Calculated properties

## L21 Fe2MnSi
DFT (LDA) results
electronic DOS in a window of about ±0.4 eV centered on the Fermi energy: 0.901 states/eV per atom
spin polarization near E_F: 78.36 %
largest on-site spin moment: 2.270 μB

## Al3FeZr2 in R-3m, neutral Zr_Fe defect, 24-atom supercell
DFT-HSE06 results
electronic DOS in a window of about ±0.4 eV centered on the Fermi energy: 0.402 states/eV per atom
largest on-site spin moment: 2.897 μB

## Co2IrNi3Si6 in Pmm2, neutral V_Ir defect, 48-atom supercell
r2SCAN+rVV10 results
electronic DOS in a window of about ±0.4 eV centered on the Fermi energy: 0.274 states/eV per atom
spin polarization near E_F: -20.56 %
net spin magnetization integrated over the cell: 4.355 μB
largest on-site spin moment: 0.634 μB

## MgAg8Sn2 in C2/m
WC results
electronic DOS in a window of about ±0.4 eV centered on the Fermi energy: 0.275 states/eV per atom

## In6Ni in P4/mmm
BEEF-vdW results
electronic DOS in a window of about ±0.4 eV centered on the Fermi energy: 0.496 states/eV per atom

## IrMgPtSc in P4mm
optB88-vdW results
electronic DOS in a window of about ±0.4 eV centered on the Fermi energy: 0.272 states/eV per atom

## Ti5Si3 in P63/mcm, Cu substituting for Si, 16.7% Cu
DFT-HSE06 results
electronic DOS in a window of about ±0.4 eV centered on the Fermi energy: 0.495 states/eV per atom

## Al6Cu2IrRu3 in P4mm, neutral Cu_Ir defect, 48-atom supercell
DFT-r2SCAN results
electronic DOS in a window of about ±0.4 eV centered on the Fermi energy: 0.422 states/eV per atom

## Hf2S5TaTe in P1
vdW-DF-C09 results
electronic DOS in a window of about ±0.4 eV centered on the Fermi energy: 0.351 states/eV per atom

## Fe2CoNi4 in I4/mmm, Ru substituting for Fe, 25% Ru
vdW-DF-cx results
electronic DOS in a window of about ±0.4 eV centered on the Fermi energy: 1.402 states/eV per atom
spin polarization near E_F: -22.90 %
net spin magnetization integrated over the cell: 13.02 μB
largest on-site spin moment: 2.417 μB

## Cu2GaNi3 in Cmmm, neutral Ga_Cu defect, 36-atom supercell
r2SCAN+rVV10 results
electronic DOS in a window of about ±0.4 eV centered on the Fermi energy: 0.557 states/eV per atom

## ordered YTa0.5Nb1.5Ge2 in C222
DFT-PBEsol results
remark: doubtful: it relaxed to a cell whose proportions differ from the given one's by over 8%
electronic DOS in a window of about ±0.4 eV centered on the Fermi energy: 0.330 states/eV per atom
YTa2Ge2–YNb2Ge2 mixing energy (I4/mmm endmembers as reference): -0.047 meV per atom

## Ca3Ru4Ge4 in I-43m, neutral Ge-on-Ca antisite, 44-atom cell
DFT-PBEsol results
electronic DOS in a window of about ±0.4 eV centered on the Fermi energy: 0.541 states/eV per atom

## Ga4AlSb5 in F222, Ge substituting for Sb (site 3 of 3), 1 in 15
r2SCAN+SOC results
electronic DOS in a window of about ±0.4 eV centered on the Fermi energy: 0.371 states/eV per atom

## Ta2V2CN3 in P3m1, neutral H interstitial, 32-atom cell
DFT-r2SCAN results
electronic DOS in a window of about ±0.4 eV centered on the Fermi energy: 0.577 states/eV per atom

## AgAl4Cu3La2 in P-4m2
HISS results
electronic DOS in a window of about ±0.4 eV centered on the Fermi energy: 0.488 states/eV per atom

## η-Fe5Si3, Sb_Fe defect (15-fold site), sublattice concentration 1/20
vdW-DF2 results
electronic DOS in a window of about ±0.4 eV centered on the Fermi energy: 0.781 states/eV per atom
spin polarization near E_F: -42.45 %
largest on-site spin moment: 1.918 μB

## LaNi8P2 in C2/m, neutral V_Ni defect (next to 9 Ni and 2 P), 33-atom supercell
DFT-HSE06 results
electronic DOS in a window of about ±0.4 eV centered on the Fermi energy: 0.433 states/eV per atom

## CuGaMg4 in C2/c
DFT-r2SCAN results
electronic DOS in a window of about ±0.4 eV centered on the Fermi energy: 0.350 states/eV per atom

## As3Mo3Rb2 in P-6m2
DFT-PBEsol results
electronic DOS in a window of about ±0.4 eV centered on the Fermi energy: 0.541 states/eV per atom

## Co2Fe3 in I4/mmm, neutral Co_Fe defect (next to 8 Co), 25-atom supercell
DFT-PBEsol results
electronic DOS in a window of about ±0.4 eV centered on the Fermi energy: 0.821 states/eV per atom
spin polarization near E_F: -50.89 %
net spin magnetization integrated over the cell: 55.51 μB
largest on-site spin moment: 2.706 μB

## Mn in P6_3/mmc, Ni_Mn defect (site 1 of 2), 16.7% Ni substitution
DFT (LDA) results
remark: doubtful: the average over energy may be far from the value at the Fermi level itself, and can even change the other way
electronic DOS in a window of about ±0.4 eV centered on the Fermi energy: 1.425 states/eV per atom

## FeScZr2 in P4mm, neutral Zr_Fe defect, 32-atom supercell
DFT-PBEsol results
electronic DOS in a window of about ±0.4 eV centered on the Fermi energy: 1.135 states/eV per atom
spin polarization near E_F: 0.07 %
net spin magnetization integrated over the cell: 0.632 μB
largest on-site spin moment: 0.193 μB

## LaPtAuGa2 in Cmme, Ir substituting for Pt, 1 in 6
DFT-PBEsol results
electronic DOS in a window of about ±0.4 eV centered on the Fermi energy: 0.578 states/eV per atom